DFT results

| Crystal | Space group | Functional | Enthalpy of formation [eV atom⁻¹] |
|---|---|---|---|
| Cd2ZnTe3 | Cc | r2SCAN | -0.6 |
| Al30Mg23 | R-3, rhombohedral | r2SCAN | 0.0 |
| SnNbO4 | C2/c | r2SCAN | -2.3 |
| BaK2O2 | P-3m1, trigonal | r2SCAN | -1.8 |
| Ag2CaZn3 | P6/mmm, hexagonal | PBEsol | -0.2 |
| CInZr3 | Cmcm, orthorhombic | r2SCAN | -0.7 |
| CaIInO6 | P-31c, trigonal | r2SCAN | -1.6 |
| AlInMgTe4 | I-4, tetragonal | r²SCAN+rVV10 | -0.6 |